DFT results

Task: estimate the PBEsol ΔSCF on r2SCAN+rVV10 geometries result for a C atom (in C3H9Si; bonded to 3 H and Si; one of 3 alike) of reacted SiMe3(OEt) (split into C3H9Si (on O) and C2H5O (on Mo)) on Mo(110), with half a layer of O in threefold hollows (2×1) (coverage 0.89 per nm²) (remark: not checked against measurements; other products may be lower).
Answer: core-level C 1s binding-energy shift (relative to C bonded to 3 H and Si in gaseous SiMe3(OEt), after adding the adsorbate-free surface's work function) -0.54 eV

Q: What does transition-state theory on r2SCAN+rVV10 give for the reaction Si-O + H2 → Si-H + H-O of one molecule with one Si-O bond in FSG (SiOF) with 7 at.% F (modeled as Si36F8O68) (at one 1.63 Å bond picked for a low product, with the attacked Si bonded to 4 O, and the leaving O to 2 Si at an angle of 123° to the bond) (remark: not checked against measurements; the glass is a bond-switching model; no tunnelling or back reaction)?
A: The log10 of the prefactor in s⁻¹ (including the zero-point term, 25 °C) is 11.7, the log10 of the rate constant in s⁻¹ (once the molecule is beside the bond, 400 °C) is -5.4, the log10 of the rate per bond in s⁻¹ (in equilibrium with the gas at 1 bar, 400 °C) is -10.4, the log10 of the prefactor in s⁻¹ (including the zero-point term, 400 °C) is 11.6, the log10 of the rate constant in s⁻¹ (once the molecule is beside the bond, 900 °C) is 1.7 and the log10 of the rate per bond in s⁻¹ (in equilibrium with the gas at 1 bar, 900 °C) is -3.1.

Task: estimate the HSE06 hybrid DFT result for a silicon–boron defect pair (Si_N–B_Si) in β-silicon nitride (in its lowest form at each charge) (remark: not checked against measurements).
Answer: transition level above valence band (+2/+1) 1.52 eV, pressure coefficient of the transition level's height above the valence band (+2/+1) 10 meV/GPa and pressure coefficient of the transition level's depth below the conduction band (+2/+1) 3 meV/GPa

Q: What does ωB97M-V//ωB97X-D3(BJ) give for the gas-phase dissociation InBr3(thf) → InBr2(thf) + Br (thf: tetrahydrofuran) (remark: not checked against measurements)?
A: The bond dissociation energy at 0 K is 3.39 eV.